Computed values

Y3Cu2PdIn3 (space group P-62m) was studied in DFT-HSE06 (remark: doubtful), where its mixing enthalpy with respect to P-62m YCuIn and P-62m YPdIn equals 15.87 meV per atom.